(001) cadmium metagermanate perovskite surface, 10.5 Å thin film by MACE-MPA-0 (machine-learned potential) -> surface energy 0.73 J/m2
Hf2TiSiC4 (P3m1), (11-20) surface, 5.1 Å film by vdW-DF3-opt1 (remark: doubtful: it includes the strain energy of another functional's geometry) -> surface energy 1.97 J/m2
(110) orthorhombic ZrAuGa surface (Pnma, No. 62), 5.2 Å thin film by HSE06 (remark: doubtful: it includes the strain energy of another functional's geometry) -> surface energy 1.61 J/m2
(010) monoclinic SrCaAg surface (C2/m, No. 12), 8.7 Å thin film by r²SCAN -> surface energy 0.57 J/m2
(110) orthorhombic dicobalt carbide surface (Pnnm, No. 58), 12.2 Å thin film by LDA (remark: doubtful: it includes the strain energy of another functional's geometry) -> surface energy 3.02 J/m2
(100) orthorhombic La$_5$NiTe$_2$ surface (Pbam, No. 55), 12.1 Å thin film by r²SCAN -> surface energy 0.66 J/m2
(010) orthorhombic Ti$_4$Ni$_2$P$_3$ surface (Amm2, No. 38), 10.7 Å thin film by HSEsol (remark: doubtful: it includes the strain energy of another functional's geometry) -> surface energy 2.53 J/m2
(11$\bar{2}$0) hexagonal La$_2$PdAgGe$_2$ surface (P$\bar{6}$m2, No. 187), 11.0 Å thin film by rMS-RPBEl (remark: doubtful: it includes the strain energy of another functional's geometry) -> surface energy 1.13 J/m2